Calculated properties

vanadium-doped SiGe (F-43m) with a dopant concentration of 7.3×10²⁰ atoms/cm³ (3.12% of the silicon replaced), long-range-ordered alloy, regularly spaced neutral dopants, constrained to the pristine r2SCAN cell by r2SCAN (remark: not checked against measurements) → SOC-induced change in E_VBM − EF (undoped host, rigid-band approximation, same hole concentration) 0.055 eV